Computed values

r²SCAN gives ordered Ga0.625In0.375Sb (space group P3m1) a wavenumber of the lowest-lying optical phonon at the Brillouin zone centre (negative if imaginary) of 20.67 cm-1.

PBEsol predicts that Au1 La1 Se2 (space group C2/m) (on the lattice of LaAuS2) has a wavenumber of the lowest-lying optical phonon at the Brillouin zone centre (negative if imaginary) of -29.39 cm-1.

HSE06 gives Ca1 Cs2 F2 H2 (space group I4/mmm) (at 1 GPa) a wavenumber of the lowest-lying optical phonon at the Brillouin zone centre (negative if imaginary) of 52.39 cm-1.

r²SCAN gives V4Mo (space group R-3m) (at 16 GPa) a wavenumber of the lowest-lying optical phonon at the Brillouin zone centre (negative if imaginary) of 225.0 cm-1.

PBEsol predicts that Al1 Hf2 Si2 (space group Immm) has a wavenumber of the lowest-lying optical phonon at the Brillouin zone centre (negative if imaginary) of 91.29 cm-1.

r²SCAN predicts that C3 Si5 (space group R3m) (-1% uniaxial strain along [0001]) has a wavenumber of the lowest-lying optical phonon at the Brillouin zone centre (negative if imaginary) of 106.5 cm-1.

r²SCAN gives ordered Cd0.5Mg0.5Se0.25Te0.75 (space group P3m1) (+1.5% shear strain between [1-100] and [11-20]) a wavenumber of the lowest-lying optical phonon at the Brillouin zone centre (negative if imaginary) of 24.76 cm-1, an average ε_∞ of 5.861 and a long-wavelength index of refraction (isotropic average) of 2.421.

GFN1-xTB (tight binding) predicts that ordered Ga0.75Al0.25N (space group R3m) (-1.6% uniaxial strain along [11-20]) has a wavenumber of the lowest-lying optical phonon at the Brillouin zone centre (negative if imaginary) of 74.36 cm-1.

HSE06 predicts that Al1 Pd2 V1 (space group Fm-3m) (on the lattice of VNi2Al) has a wavenumber of the lowest-lying optical phonon at the Brillouin zone centre (negative if imaginary) of 183.9 cm-1.

LDA predicts that NaH2N (space group P-421m) has a wavenumber of the lowest-lying optical phonon at the Brillouin zone centre (negative if imaginary) of 158.3 cm-1.

SevenNet-0 (machine-learned potential) predicts that Cd1 Cu2 S2 Se2 V1 (space group Fmm2) has a wavenumber of the lowest-lying optical phonon at the Brillouin zone centre (negative if imaginary) of 45.18 cm-1.

r²SCAN predicts that Au8 F6 O1 (space group R-3) has a wavenumber of the lowest-lying optical phonon at the Brillouin zone centre (negative if imaginary) of -80.91 cm-1.

EAM (force field) gives Fe2 Ni1 Pd1 (space group Cmmm) a wavenumber of the lowest-lying optical phonon at the Brillouin zone centre (negative if imaginary) of 77.32 cm-1.

r²SCAN predicts that Hg3S2Te (space group R3m) has a wavenumber of the lowest-lying optical phonon at the Brillouin zone centre (negative if imaginary) of 15.30 cm-1.

r²SCAN gives CuScCl4 (space group I-4) a wavenumber of the lowest-lying optical phonon at the Brillouin zone centre (negative if imaginary) of 59.85 cm-1, an average ε_∞ of 3.411, a long-wavelength index of refraction (isotropic average) of 1.847 and an extraordinary minus ordinary refractive index of 0.117.

PET-OMAD-S (machine-learned potential) predicts that Hf1 P2 V3 (space group I4mm) (-0.75% biaxial strain in the (110) plane) has a wavenumber of the lowest-lying optical phonon at the Brillouin zone centre (negative if imaginary) of 125.4 cm-1.